{"formula": "lead metastannate", "sg": "#221", "case": "external pressure of 20 GPa", "xc": "r2SCAN", "bulk modulus K [GPa]": 259}
{"formula": "thorium", "sg": "#225", "case": "initial space group I4/mmm", "xc": "LDA", "bulk modulus K [GPa]": 63, "observed": "bulk modulus = 54 GPa (isothermal, piston-cylinder compression)"}
{"formula": "delta-hafnium nitride", "xc": "MS2", "bulk modulus K [GPa]": 295, "observed": "bulk modulus = 260 GPa"}
{"formula": "indium monosulfide", "sg": "#194", "case": "at the lattice parameters of InSe", "xc": "PET-OMAD-S+D3(BJ) (machine-learned potential)", "bulk modulus K [GPa]": 14}
{"formula": "Ga₃O₆Sc", "sg": "#146", "xc": "SevenNet-l3i5 (machine-learned potential)", "bulk modulus K [GPa]": 183}
{"formula": "Cd₂HgS₂Se", "sg": "#156", "xc": "MACE-MPA-0 (machine-learned potential)", "bulk modulus K [GPa]": 46}
{"formula": "cristobalite-type AlPO4", "sg": "I-4", "xc": "BLYP", "bulk modulus K [GPa]": 23, "observed": "AlPO4 (berlinite, P3121): bulk modulus = 29.3 GPa (298 K, adiabatic, constant electric field)"}
{"formula": "O₆Sc₂SrTi", "sg": "#44", "xc": "rigid-ion Morse (force field)", "bulk modulus K [GPa]": 137}
{"formula": "bcc iron", "xc": "RPBE", "bulk modulus K [GPa]": 168, "observed": "bulk modulus = 160 GPa (approximate)"}
{"formula": "TaW₂", "sg": "#139", "xc": "EAM (force field)", "bulk modulus K [GPa]": 263}
{"formula": "Co₃FeNi₃Pt", "sg": "#115", "xc": "MACE-MPA-0 (machine-learned potential)", "bulk modulus K [GPa]": 208}
{"formula": "CoGeRuSi", "sg": "#99", "xc": "PET-OMat-S (machine-learned potential)", "bulk modulus K [GPa]": 180}
{"formula": "CoNi4Si10", "sg": "R-3m", "xc": "SevenNet-0 (machine-learned potential)", "bulk modulus K [GPa]": 150}
{"formula": "As₂B₅P₂Sb", "sg": "#44", "xc": "PBEsol", "bulk modulus K [GPa]": 142}
{"formula": "AlCoNbRu", "sg": "#99", "xc": "SevenNet-0 (machine-learned potential)", "remark": "doubtful: it relaxed to a cell whose proportions differ from the given one's by over 8%", "bulk modulus K [GPa]": 212}
{"formula": "iron palladium", "sg": "#166", "xc": "MEAM (force field)", "bulk modulus K [GPa]": 169}
{"formula": "AgAl₆Cu", "sg": "#123", "xc": "EAM (force field)", "bulk modulus K [GPa]": 104}
{"formula": "zinc-blende cadmium sulfide", "xc": "r2SCAN", "bulk modulus K [GPa]": 61, "observed": "CdS (wurtzite, P63mc): bulk modulus = 62 GPa (298 K)"}
{"formula": "ordered Cd₀.₇₅Zn₀.₂₅Te", "sg": "#156", "xc": "PET-OMAD-S (machine-learned potential)", "bulk modulus K [GPa]": 42}
{"formula": "C₄Ta₃Ti", "sg": "#221", "xc": "PBEsol", "bulk modulus K [GPa]": 329}
{"formula": "ordered Mg₀.₂₅Hg₀.₂₅Zn₀.₅S", "sg": "#156", "xc": "PBE", "bulk modulus K [GPa]": 60}
{"formula": "AgNaNbO₆Ta", "sg": "#146", "xc": "MACE-MPA-0 (machine-learned potential)", "bulk modulus K [GPa]": 77}
{"formula": "AlBLa₃", "sg": "#221", "xc": "PBE", "bulk modulus K [GPa]": 45}
{"formula": "In₄N₅Y", "sg": "#139", "xc": "PET-OMat-S (machine-learned potential)", "bulk modulus K [GPa]": 156}